DFT results

Compound; Theory; Remark; Activation barrier from the adsorbed reactant [eV]; Energy of the transition state relative to the gas-phase reactant [eV]
dissociation of adsorbed SiH4 into adsorbed SiH3 and an adsorbed H atom on Ni-terminated δ-Ni2Si(100) (axes b < a < c); r2SCAN+rVV10//rev-vdW-DF2; the same calculation in rev-vdW-DF2 missed its lab check; 0.15; -1.86